compound & case & functional & remark & result \\
\hline
OH-terminated amorphous SiO2 (4.1 OH nm⁻²) & reaction O-[C3H9Si]* + HfCp(OMe)3 → O-Hf(C5H5)(OMe)2* + [C3H9Si]OMe (HfCp(OMe)3 = (cyclopentadienyl)trimethoxohafnium) at a full inhibitor layer of (dimethylamino)trimethylsilane (bound by SiMe3(NMe2) + H* → SiC3H9* + C2H7N; 2.8 per nm²), 1.45 nm² cell & rev-vdW-DF2//r²SCAN+rVV10 & not checked against measurements; one patch of a glass that a learned potential made; the slab has a lower form & ΔETS (vs. separated reactants) 1.08 eV; ETS − EIS, with the adsorbed state as initial state (IS) 1.66 eV; E(adsorbed products) − E(separated reactants) 0.02 eV; reaction energy from the separated reactants to the separated products 0.06 eV \\
low-density amorphous InGaZnO4 (mass density 5.53 g/cm³) containing an O_i defect & at a site where it rests at charge 0 as a peroxide ion, with O bonded to Zn at 1.96 Å, In at 2.13 Å, and O bonded to In at 2.18 Å, In at 2.24 Å, In at 2.33 Å & DD-PBE0 & a learned potential made the glass; not checked against measurements, and a related check on crystals missed; a single hole may be bound too weakly; one site in one model; includes a lasting rearrangement of the glass & effective correlation energy U_eff -1.64 eV \\